First-principles data

[r2SCAN+rVV10] NbNi2Al8 (space group Immm) (remark: doubtful: the average over energy may be far from the value at the Fermi level itself, and can even change the other way): mean density of states in a window of roughly ±0.4 eV centred on EF = 0.292 states/eV per atom
[WC] NpNi2Si2 (space group I4/mmm), +2.25% biaxial strain in the (110) plane (remark: doubtful: the average over energy may be far from the value at the Fermi level itself, and can even change the other way): mean density of states in a window of roughly ±0.4 eV centred on EF = 1.603 states/eV per atom
[GGA-PBEsol] SrP2 (space group P2_1/m): mean density of states in a window of roughly ±0.4 eV centred on EF = 0.219 states/eV per atom
[HSE] Si5S6 (space group C2/m), -1.6% strain applied along the [100] axis: mean density of states in a window of roughly ±0.4 eV centred on EF = 0.233 states/eV per atom
[GGA-PBEsol] Ir6CoNi (space group C2/m), parallel spin alignment: mean density of states in a window of roughly ±0.4 eV centred on EF = 1.184 states/eV per atom, spin polarization around the Fermi energy = -1.32 %, largest local magnetic moment (spin contribution) = 0.958 Bohr magnetons
[AM05] Y8P4TeSe3 (space group Imm2), under 2 GPa: mean density of states in a window of roughly ±0.4 eV centred on EF = 0.358 states/eV per atom
[MS2] Fe2Ni3Ge (space group P-3m1) (remark: doubtful: the cells may differ in a second way, such as a distortion that only some of them made, so their differences needn't come from the stated change): mean density of states in a window of roughly ±0.4 eV centred on EF = 0.621 states/eV per atom, spin polarization around the Fermi energy = -34.11 %, largest local magnetic moment (spin contribution) = 2.860 Bohr magnetons
[BEEF-vdW] PtCoNi2Si8 (space group R-3m), under 6 GPa: mean density of states in a window of roughly ±0.4 eV centred on EF = 0.231 states/eV per atom
[GGA-PBEsol] Ag2CuAsS4 (space group Aem2): mean density of states in a window of roughly ±0.4 eV centred on EF = 0.507 states/eV per atom, energy relative to the I-4 ordering = 70.69 meV per atom
[GGA-PBEsol] MoPd4Au3 (space group I4/mmm): mean density of states in a window of roughly ±0.4 eV centred on EF = 0.812 states/eV per atom
[HSE06+D3(BJ)] AlP5N5As (space group P-6m2): mean density of states in a window of roughly ±0.4 eV centred on EF = 0.318 states/eV per atom
[r²SCAN] Np2Te5 (space group P42/nmc), +1.5% uniaxial strain along [110], other dimensions held: mean density of states in a window of roughly ±0.4 eV centred on EF = 0.905 states/eV per atom, spin polarization around the Fermi energy = 50.90 %, largest local magnetic moment (spin contribution) = 3.674 Bohr magnetons, E_strain = 1.720 meV per atom, uniaxial stress (+ tensile, − compressive) = 1.133 GPa
[r²SCAN] Ba2CoCuN2 (space group Pmmm): mean density of states in a window of roughly ±0.4 eV centred on EF = 0.424 states/eV per atom, spin polarization around the Fermi energy = -5.17 %, largest local magnetic moment (spin contribution) = 1.542 Bohr magnetons
[GGA-PBEsol] Pt6Mn5Cu (space group C2/m) (remark: not the ground state): mean density of states in a window of roughly ±0.4 eV centred on EF = 0.820 states/eV per atom, spin polarization around the Fermi energy = 3.49 %, largest local magnetic moment (spin contribution) = 3.690 Bohr magnetons
[OFR2] La3Cu4Ga4 (space group I-43m): mean density of states in a window of roughly ±0.4 eV centred on EF = 0.487 states/eV per atom
[r²SCAN] GaBN2 (space group P-6m2): mean density of states in a window of roughly ±0.4 eV centred on EF = 0.055 states/eV per atom